First-principles data

Formula & Symmetry & System & Method & Remark & Result \\
\hline
amorphous SiO2 with 4.1 OH groups/nm² & - & O atom (in a molecule with no bond to the surface; bonded to C; accepting an H bond from O) of intact adsorbed EtCOOH, θ = 0.69 nm⁻² & HSE06 ΔSCF on r2SCAN+rVV10 geometries & its lab check passed, but had no case like this; one small patch, and a learned potential made the glass; the surface is metastable, as it has a lower form & O 1s BE (vs. E_vac of the adsorbate-free surface, one-point calibration to experiment) 537.68 eV; O 1s BE shift from the substrate signal -0.49 eV \\
a-InGaZnO4 & - & O atom (bonded to 1 In and 2 Ga; 3.57 Å from the defect) at an O vacancy (charge +2; the missing O was bonded to 1 In, 1 Ga and 1 Zn; nearest metals Ga at 2.3 Å, In at 2.5 Å, Zn at 2.7 Å, Ga at 2.7 Å and Ga at 3.2 Å) & r²SCAN & such values missed their lab check; a learned potential made the glass & nuclear quadrupole coupling constant C_Q of ¹⁷O 3.88 MHz; electric-field-gradient (EFG) asymmetry η 0.35 \\
Ta in place of one Mo atom 4.4 Å below the Mo(110) surface & - & - & r2SCAN+rVV10 on rescaled rev-vdW-DF2 geometries & the same calculation in rev-vdW-DF2 missed its lab check on pure metals & Ta-for-Mo substitution energy vs. solid tantalum and molybdenum -0.58 eV \\
Ir adatom on free-standing 1H-MoTe2 monolayer with a Mo monovacancy & - & - & rev-vdW-DF2 on r2SCAN+rVV10 geometries & the same calculation in r2SCAN+rVV10 missed its lab check & maximum binding energy over all sites, relative to the free atom (positive = bound) 9.76 eV; energy at the penetration transition state, referenced to the free atom -5.30 eV; ΔE at the most stable site, relative to an adatom on the defect-free sheet -6.10 eV; energy at the top of the pass-through path measured from the adatom state on the pristine monolayer -1.64 eV \\
splitting of CH3N(C)CH2CO* into co-products CH3N(C)CH2* and CO* on the (111) face of nickel & - & - & optB88-vdW//rev-vdW-DF2 & not checked against measurements & ΔE of reaction with adsorbates at infinite separation -0.40 eV \\
hydroxylated monoclinic HfO2(-111) surface (2.3 terminal OH/nm², 2.3 bridging OH/nm²) & - & F atom (in F4HMoO; bonded to Mo; one of 2 alike) of the adsorbed product of the step O-MoF5* + H2O → O-MoF4(OH)* + HF (earlier: MoF6 binds at O-H and loses F as HF), θ = 0.76 nm⁻² & r2SCAN+rVV10 & the product may have lower forms & F–Mo bond length 1.88 Å; vertical position with respect to the top non-H surface atom prior to adsorption 2.4 Å \\
S substituting for Si at the coincidence interface of Si-terminated CoSi2(111) with N-terminated wurtzite AlN(000-1) & - & solute occupying an Si site 2.4 Å from the interface plane, one per 1.10 nm², surface cells matched 9:13, rotated by 13.9°, AlN strained 0.7% and 0.7% & r²SCAN & not checked against measurements; an idealized interface, with no sites tried inside the AlN & segregation energy from substitutional solution in the CoSi2 bulk (negative when the solute is bound) -0.32 eV \\
HBr/anatase-TiO2(101), clean surface & - & not dissociated, surface concentration 0.86E14 cm-2 & r2SCAN+rVV10 & not checked against measurements; at best metastable, as a reacted form is lower in r2SCAN+rVV10 & adsorption energy, defined as E(adsorbate/surface) − E(surface) − E(free adsorbate) -0.44 eV \\
SiHCl3 + N2H4 → SiCl3NHNH2 + H2 (gas-phase protonolysis) & - & - & transition-state theory with Eckart tunneling on ωB97M-V//ωB97X-D3(BJ) & this method missed its lab check on rates & log10(k∞/cm³ molecule⁻¹ s⁻¹) at 100 °C -32.8; log10(k∞/cm³ molecule⁻¹ s⁻¹) at 200 °C -29.1; log10(k∞/cm³ molecule⁻¹ s⁻¹) at 300 °C -26.5; log10(k∞/cm³ molecule⁻¹ s⁻¹) at 400 °C -24.7 \\
beta-Ga2O3 & C2/m & Pd_i, optimal growth conditions for doping, Pd at 0 eV on a chemical-potential scale where the pure element is 0 & r2SCAN with HSE06 band edges & a lower state may be missing; an unsure finite-size correction; not checked against measurements & formation energy in the +4 charge state with the Fermi level at the valence band maximum -3.01 eV; formation energy in the +3 charge state with the Fermi level at the valence band maximum -1.37 eV \\
(0001)-oriented β-Si3N4 with surface concentrations of 6.0 × 10¹⁴ NH2/cm² and 6.0 × 10¹⁴ NH/cm² & - & surface N atom (bonded to 2 H and Si, and to Hf of the adsorbate; donating an H bond to Cl, donating an H bond to N; level with the adsorbate-free surface's top heavy atom; one of 3 alike) beside the adsorbed product of the step N-HfCl3* + NH3 → N-HfCl2(NH2)* + HCl (earlier: HfCl4 binds at N-H and loses Cl as HCl), θ = 0.67 nm⁻² & HSE06 ΔSCF on r2SCAN+rVV10 geometries & its lab check passed, but had no case like this; the product may have lower forms & N 1s BE (vs. E_vac of the adsorbate-free surface, one-point calibration to experiment) 402.16 eV; N 1s BE shift from the substrate signal 1.72 eV \\
gas-phase dissociative ionization e⁻ + SnH2(iPr) → SnH(iPr) + H⁺ + 2 e⁻ & - & - & ωB97M-V//ωB97X-D3(BJ) & not checked against measurements & Eth (thermochemical, 0 K) 15.49 eV \\
diamond cubic Si & - & W_Si, neutral defect with 2 unpaired electrons, concentration 1 × 10²⁰ cm⁻³ & r2SCAN + T-matrix and Boltzmann transport & this method missed its lab check; leaves out scattering by the defect's spin or reorientation & ⟨τph-def⁻¹⟩ at 1 THz (IFC perturbation only) 0.099 ns⁻¹; ⟨τph-def⁻¹⟩ at 1.5 THz (IFC perturbation only) 0.53 ns⁻¹; ⟨τph-def⁻¹⟩ at 2 THz (IFC perturbation only) 1.9 ns⁻¹; ⟨τph-def⁻¹⟩ at 3 THz (IFC perturbation only) 17 ns⁻¹; ⟨τph-def⁻¹⟩ at 4 THz (IFC perturbation only) 120 ns⁻¹; ⟨τph-def⁻¹⟩ at 6 THz (IFC perturbation only) 81 ns⁻¹ \\
reaction cyclo[CH(Si)CHCHCHCH]* → (Cp)* + Si* on Si-terminated ZrSi2(021) (axes c < a < b) & - & - & optB88-vdW//rev-vdW-DF2 & the same calculation in rev-vdW-DF2 missed its lab check; the saddle has no imaginary mode on a rigid slab & activation barrier relative to the adsorbed reactant 0.33 eV \\
freestanding (101)-oriented tetragonal HfO2 (P42/nmc) thin film with a thickness of 6 cation layers & - & indexed on a 3.6 × 3.6 × 5.2 Å cell, bare, doped with 1 La for Hf and 1 interstitial H per 45 Å² cell, dopants in the outermost cation layer & r2SCAN on r2SCAN+rVV10 geometries & not checked against measurements; the doped film is only metastable & dopant solution energy (H2O and hexagonal La2O3 consumed, monoclinic HfO2 formed) -2.415 eV per La; Δ(E_vac,near − E_vac,far) on doping (faces near to and far from the dopants) -1.29 eV \\
freestanding (001)-oriented tetragonal Hf0.5Zr0.5O2 (P42/nmc) thin film with a thickness of 6 cation layers & - & (hkl) in the 3.6 × 3.6 × 5.2 Å cell setting, Hf/Zr ordered in alternate planes, in-plane εxx = εyy = -3%, no adsorbates & HSE06 on r2SCAN+rVV10 geometries & not checked against measurements; the k-mesh can miss a band edge & E_vac − E_CBM(bulk) averaged over both faces 2.82 eV \\